{"compound": "hexagonal Cu6La2Sr(10-10) surface", "space_group": "P6/mmm", "system": "thickness t = 6.4 Å", "method": "PET-OMAD-S (machine-learned potential)", "surface formation energy [J/m^2]": 1.0}
{"compound": "hexagonal V4N2PAs(11-20) surface", "space_group": "P-6m2", "system": "thickness t = 4.5 Å", "method": "r²SCAN+SOC", "remark": "doubtful: it includes the strain energy of another functional's geometry", "surface formation energy [J/m^2]": 1.6}
{"compound": "LaPdCuSn2", "space_group": "P21/m", "system": "(010) surface, 11.1 Å film", "method": "r²SCAN+SOC", "remark": "doubtful: it includes the strain energy of another functional's geometry", "surface formation energy [J/m^2]": 1.1}
{"compound": "monoclinic Zn2Hg3Se2Te3(010) surface", "space_group": "Cm", "system": "thickness t = 6.5 Å", "method": "r2SCAN meta-GGA", "surface formation energy [J/m^2]": 0.2}
{"compound": "tetragonal Nb7Ta(100) surface", "space_group": "I4/mmm", "system": "thickness t = 11.6 Å", "method": "BEEF-vdW", "remark": "doubtful: it includes the strain energy of another functional's geometry", "surface formation energy [J/m^2]": 2.3}
{"compound": "Cd2ZnSeTe2", "space_group": "Cmc21", "system": "(100) surface, 19.8 Å film", "method": "r2SCAN meta-GGA", "surface formation energy [J/m^2]": 0.3}
{"compound": "ZrPo", "space_group": "P63/mmc", "system": "(10-10) surface, 6.5 Å film", "method": "BLYP", "remark": "doubtful: it includes the strain energy of another functional's geometry", "surface formation energy [J/m^2]": -0.1}
{"compound": "rhombohedral Ga3InLa4(11-20) surface", "space_group": "R-3m", "system": "thickness t = 13.3 Å", "method": "DFT (PBEsol)", "remark": "doubtful: the cell's symmetry or starting geometry may have kept it from a lower structure", "surface formation energy [J/m^2]": 1.0}
{"compound": "tetragonal Ta2La3N6(101) surface", "space_group": "I4/mmm", "system": "thickness t = 11.9 Å", "method": "optB88-vdW", "remark": "doubtful: it includes the strain energy of another functional's geometry", "surface formation energy [J/m^2]": 1.5}
{"compound": "MgZrSb2", "space_group": "P-3m1", "system": "(10-10) surface, 7.1 Å film", "method": "PET-OMat-S (machine-learned potential)", "surface formation energy [J/m^2]": 0.7}
{"compound": "monoclinic Ni3Si4(001) surface", "space_group": "C2/m", "system": "thickness t = 4.5 Å", "method": "MS-PBEl", "remark": "doubtful: it includes the strain energy of another functional's geometry", "surface formation energy [J/m^2]": 1.7}
{"compound": "cubic GaZnMn2(110) surface", "space_group": "Fm-3m", "system": "thickness t = 6.2 Å", "method": "PET-OMat-S (machine-learned potential)", "surface formation energy [J/m^2]": 1.3}
{"compound": "tetragonal Ca3Sr4(110) surface", "space_group": "I4/mmm", "system": "thickness t = 9.7 Å", "method": "r2SCAN meta-GGA", "surface formation energy [J/m^2]": 0.4}
{"compound": "orthorhombic Al8Ir2W(001) surface", "space_group": "Immm", "system": "thickness t = 11.0 Å", "method": "MACE-MPA-0 (machine-learned potential)", "surface formation energy [J/m^2]": 1.6}
{"compound": "HfTa4Ir5", "space_group": "P4/mmm", "system": "(110) surface, 4.1 Å film", "method": "DFT (PBEsol)", "surface formation energy [J/m^2]": 2.9}
{"compound": "orthorhombic copper indium sulfide (CuInS2)", "space_group": "Pna2_1", "system": "(010)-oriented surface, thickness t = 7.7 Å", "method": "HSE06 hybrid DFT", "surface formation energy [J/m^2]": 0.4}
{"compound": "rhombohedral ZnHgCd3S5(11-20) surface", "space_group": "R3m", "system": "thickness t = 4.1 Å", "method": "r²SCAN+D3(BJ)-ATM", "surface formation energy [J/m^2]": 0.4}
{"compound": "Ba2MgAsSb", "space_group": "Cmc21", "system": "(100) surface, 4.7 Å film", "method": "SG4", "remark": "doubtful: it includes the strain energy of another functional's geometry", "surface formation energy [J/m^2]": 0.6}
{"compound": "Ba2InO3Br", "space_group": "P4/nmm", "system": "(100) surface, 6.4 Å film", "method": "PET-OMat-S+D3(BJ) (machine-learned potential)", "surface formation energy [J/m^2]": 0.9}
{"compound": "monoclinic Al3Ga2InP6(100) surface", "space_group": "C2", "system": "thickness t = 11.7 Å", "method": "r2SCAN meta-GGA", "surface formation energy [J/m^2]": 0.9}
{"compound": "monoclinic Ni3BaP2(100) surface", "space_group": "C2/m", "system": "thickness t = 13.2 Å", "method": "r2SCAN meta-GGA", "surface formation energy [J/m^2]": 1.2}
{"compound": "tetragonal HfScP2(110) surface", "space_group": "I4_1/amd", "system": "thickness t = 5.5 Å", "method": "HISS", "remark": "doubtful: it includes the strain energy of another functional's geometry", "surface formation energy [J/m^2]": 1.8}
{"compound": "tetragonal Os2ErSi2(100) surface", "space_group": "I4/mmm", "system": "thickness t = 6.2 Å", "method": "SevenNet-0 (machine-learned potential)", "surface formation energy [J/m^2]": 1.9}
{"compound": "tetragonal PtTa(101) surface", "space_group": "P4/mmm", "system": "thickness t = 13.8 Å", "method": "r2SCAN meta-GGA", "surface formation energy [J/m^2]": 2.4}
{"compound": "rhombohedral ZnHg3Te4(11-20) surface", "space_group": "R3m", "system": "thickness t = 11.3 Å", "method": "Stillinger-Weber (force field)", "surface formation energy [J/m^2]": 0.5}
{"compound": "orthorhombic CsO4I(001) surface", "space_group": "Pnma", "system": "thickness t = 7.2 Å", "method": "HSE06 hybrid DFT", "surface formation energy [J/m^2]": 0.1}
{"compound": "hexagonal CuSrAs(11-20) surface", "space_group": "P6_3/mmc", "system": "thickness t = 6.3 Å", "method": "WC", "remark": "doubtful: it includes the strain energy of another functional's geometry", "surface formation energy [J/m^2]": 1.2}
{"compound": "tetragonal ZrScGe(001) surface", "space_group": "P4/nmm", "system": "thickness t = 7.5 Å", "method": "HISS", "remark": "doubtful: it includes the strain energy of another functional's geometry", "surface formation energy [J/m^2]": 1.0}
{"compound": "cubic AlCuCoTa(110) surface", "space_group": "F-43m", "system": "thickness t = 6.3 Å", "method": "MACE-MPA-0 (machine-learned potential)", "surface formation energy [J/m^2]": 1.9}
{"compound": "monoclinic CrRbI3(100) surface", "space_group": "C2/m", "system": "thickness t = 6.8 Å", "method": "HSE06 hybrid DFT", "remark": "doubtful: the cell's symmetry or starting geometry may have kept it from a lower structure", "surface formation energy [J/m^2]": 0.1}
{"compound": "tetragonal Ag2Pd(001) surface", "space_group": "I4/mmm", "system": "thickness t = 5.9 Å", "method": "r²SCAN+SOC", "surface formation energy [J/m^2]": 1.0}
{"compound": "tetragonal Nb2Si(100) surface", "space_group": "I4/mcm", "system": "thickness t = 12.3 Å", "method": "r²SCAN+SOC", "surface formation energy [J/m^2]": 3.1}